compound, case, method, remark, "final-state energy on the reaction path, measured from the unreacted neutral site and isolated H2O [eV]"
"regular Si–N bond, near-interface, Si3N4 on Al0.25Ga0.75N polar faces", "1.1 Å into the amorphous Si3N4 from interface 2, the N face, (000-1), of Al0.25Ga0.75N against Si3N4, total charge 0, reaction: Si-N + H2O → Si-OH + H-N", HISS, one path at one site in one model; the bonds that change differ from those named; an end point may not be fully relaxed; may include a change elsewhere in the stack; the path dips below its end; not checked against measurements, -0.50
regular Si-O bond near the interface of SiO2 on 4H-SiC(11-20), "0.2 Å into the 4H-SiC from interface 1, total charge 0, reaction: Si-O + H2O → Si-OH + H-O", r2SCAN meta-GGA, one path at one site in one model; may include a change elsewhere in the stack; the products have a lower arrangement; not checked against measurements, 1.69